With r²SCAN, we obtain for AgAu2Sn2 (Immm) an ε2^inter(0.5 eV) of 78, an ε2^inter(0.75 eV) of 51, an ε2^inter(1 eV) of 50, an ε2^inter(1.25 eV) of 46, an ε2^inter(1.5 eV) of 27 and an ε2^inter(2 eV) of 14.

Calculations on Mn4InGeC2 (P-6m2, no. 187) with r²SCAN yield an ε2^inter(3 eV) of 19 and an ε2^inter(5 eV) of 11.

Calculations on HfZrIrPd (F-43m) with r²SCAN yield an ε2^inter(3 eV) of 6.0 and an ε2^inter(5 eV) of 15.

With r²SCAN, we obtain for Ti5IrZn4 (P4/mmm, no. 123) an ε2^inter(0.5 eV) of 50, an ε2^inter(0.75 eV) of 37, an ε2^inter(1 eV) of 29, an ε2^inter(1.25 eV) of 28, an ε2^inter(1.5 eV) of 30 and an ε2^inter(2 eV) of 22.

With r²SCAN, we obtain for PtAuZn2 (Pmm2, no. 25) an ε2^inter(3 eV) of 8.7 and an ε2^inter(5 eV) of 5.9.

Calculations on IrGe2 (Cmce, no. 64) with r²SCAN yield an ε2^inter(3 eV) of 14 and an ε2^inter(5 eV) of 13.

Calculations on NdAg2Ge2 (I4/mmm) with r²SCAN yield an ε2^inter(0.5 eV) of 28, an ε2^inter(0.75 eV) of 33, an ε2^inter(1 eV) of 41, an ε2^inter(1.25 eV) of 28, an ε2^inter(1.5 eV) of 20 and an ε2^inter(2 eV) of 13.

Calculations on SrPtSnGe2 (I4mm) with r²SCAN yield an ε2^inter(0.5 eV) of 56, an ε2^inter(0.75 eV) of 26, an ε2^inter(1 eV) of 20, an ε2^inter(1.25 eV) of 24, an ε2^inter(1.5 eV) of 16 and an ε2^inter(2 eV) of 15.

With r²SCAN, we obtain for Ca2LaAu2 (Pmmn, no. 59) an ε2^inter(0.5 eV) of 73, an ε2^inter(0.75 eV) of 44, an ε2^inter(1 eV) of 27, an ε2^inter(1.25 eV) of 23, an ε2^inter(1.5 eV) of 20 and an ε2^inter(2 eV) of 12.

Calculations on CuPtSnS4 (Imma, no. 74) with r²SCAN yield an ε2^inter(0.5 eV) of 18, an ε2^inter(0.75 eV) of 14, an ε2^inter(1 eV) of 3.8, an ε2^inter(1.25 eV) of 1.6, an ε2^inter(1.5 eV) of 3.3 and an ε2^inter(2 eV) of 8.4.

With r²SCAN, we obtain for BaYMg2Au4 (R-3m, no. 166) an ε2^inter(3 eV) of 6.1 and an ε2^inter(5 eV) of 5.1.

Calculations on Y4Cu2AgAl (R-3m) with r²SCAN yield an ε2^inter(0.5 eV) of 71, an ε2^inter(0.75 eV) of 36, an ε2^inter(1 eV) of 21, an ε2^inter(1.25 eV) of 16, an ε2^inter(1.5 eV) of 13 and an ε2^inter(2 eV) of 12.